Calculated properties

Formula & Space group & Functional & Volume dependence of the magnetic moment, ∂ln m/∂ln V & Bulk modulus under hydrostatic loading [GPa] \\
\hline
CuCoMn4S8 & F-43m & r²SCAN & 0.77 & 80.8 \\
Ti-Ag-Zn compound TiAgZn$_4$ & P6/mmm & r²SCAN & 5.42 & 101 \\
Ce-Co-In compound Ce$_2$CoIn$_8$ & P4/mmm & r²SCAN & 2.11 & 61.2 \\
Mn-Ni-Cu compound MnNi$_3$Cu$_4$ & C2/m & r²SCAN & 0.62 & 173 \\
γ2-Cr$_5$Al$_8$ & - & r²SCAN & 1.56 & 90.9 \\
Ni3Pd2 & R-3m & r²SCAN & 0.69 & 186 \\
W-Fe-Pt compound WFePt$_4$ & P4/mmm & r²SCAN & 0.41 & 253 \\
hafnium titanium arsenide HfTi$_2$As & Cmcm & r²SCAN & 10.3 & 139 \\
lanthanum cobalt aluminum carbide La$_2$Co$_2$Al$_2$C & C2/m & r²SCAN & 3.26 & 63.6 \\
titanium antimonide Ti$_4$Sb & Imma & r²SCAN & 5.90 & 113 \\
Hf-Ni-Pt compound HfNi$_4$Pt & F$\bar{4}$3m & r²SCAN & 2.08 & 224 \\
Nb-Fe-Al compound NbFeAl$_2$ & P4/mmm & r²SCAN & 2.97 & 146 \\